First-principles data

| crystal | system | theory | remark | ΔE$_{f}$ (vs. CH$_{4}$(g), H$_{2}$O(g), H$_{2}$(g)) [eV] |
|---|---|---|---|---|
| CHCCCHCO on the (100) surface of rhodium | - | r2SCAN+rVV10//rev-vdW-DF2 | the same calculation in rev-vdW-DF2 missed its lab check | 5.75 |
| CH$_{3}$CHOH coadsorbed with acac on Ir(111) (acac preadsorbed at 3.1 nm⁻²) | 1.61 nm² cell, acac: acetylacetonate | r2SCAN+rVV10//rev-vdW-DF2 | the same calculation in rev-vdW-DF2 missed its lab check on clean surfaces; the layer rearranges into a higher form than its reference, and a lower one may exist; the layer has a lower arrangement that the search missed; the search may have missed a lower arrangement of the layer | 1.90 |